{"compound": "Ca8AuBi5", "space_group": "I-4", "method": "HSE", "computed max. energy gap near E_F [eV]": 0.907, "computed energy of the lowest unoccupied state relative to the highest occupied state [eV]": 0.907}
{"compound": "FrBrCl3", "space_group": "#1", "method": "HSE", "computed max. energy gap near E_F [eV]": 3.964, "computed energy of the lowest unoccupied state relative to the highest occupied state [eV]": 3.964}
{"compound": "MgB2GeO6", "space_group": "R-3", "system": "neutral B vacancy, 40-atom cell", "method": "DSH", "remark": "doubtful", "computed max. energy gap near E_F [eV]": 5.560}
{"compound": "InAl7N8", "space_group": "#8", "system": "neutral V_Al defect (site 2 of 5), 32-atom supercell", "method": "r²SCAN", "computed max. energy gap near E_F [eV]": 1.388, "computed energy of the lowest unoccupied state relative to the highest occupied state [eV]": 0.704}
{"compound": "InGa2Al2P5", "space_group": "Cm", "system": "neutral Ga vacancy (site 1 of 2), 30-atom cell", "method": "DFT-LDA", "computed max. energy gap near E_F [eV]": 1.364, "computed energy of the lowest unoccupied state relative to the highest occupied state [eV]": 0.000}
{"compound": "InAl5P2As4", "space_group": "#1", "system": "Ge_As defect (site 1 of 4), 1/8 substitution", "method": "HSE", "computed max. energy gap near E_F [eV]": 1.530, "computed energy of the lowest unoccupied state relative to the highest occupied state [eV]": 0.000}
{"compound": "Sc2InAl3N6", "space_group": "#164", "method": "r²SCAN", "computed max. energy gap near E_F [eV]": 1.639, "computed energy of the lowest unoccupied state relative to the highest occupied state [eV]": 1.639}
{"compound": "In4GaP5", "space_group": "I-4", "system": "Al substituting for In, 25% Al", "expt.": "undoped Ga0.2In0.8P (alloy, F-43m): band gap = 1.54 eV (single crystal, 300 K, direct, absorption)", "method": "PBE0", "computed max. energy gap near E_F [eV]": 2.725, "computed energy of the lowest unoccupied state relative to the highest occupied state [eV]": 2.725}
{"compound": "Zn4S2SeTe", "space_group": "P-4m2", "system": "neutral S vacancy, 32-atom cell", "method": "r2SCAN0", "computed max. energy gap near E_F [eV]": 3.035, "computed energy of the lowest unoccupied state relative to the highest occupied state [eV]": 3.035}
{"compound": "CsInVCl6", "space_group": "#149", "system": "neutral v_Cl defect, 27-atom supercell", "method": "r2SCANh", "remark": "not the ground state", "computed max. energy gap near E_F [eV]": 1.606, "computed energy of the lowest unoccupied state relative to the highest occupied state [eV]": 0.684, "net spin magnetisation per cell [μB]": 8, "highest spin moment of any atom [μB]": 2.478}
{"compound": "Al3BP2As2", "space_group": "#25", "system": "Te_P defect (next to 4 Al), 1/18 substitution", "method": "HSE", "computed max. energy gap near E_F [eV]": 1.300, "computed energy of the lowest unoccupied state relative to the highest occupied state [eV]": 0.000}
{"compound": "WMoSe3Te", "space_group": "#187", "method": "mTASK", "computed max. energy gap near E_F [eV]": 0.504, "computed energy of the lowest unoccupied state relative to the highest occupied state [eV]": 0.504}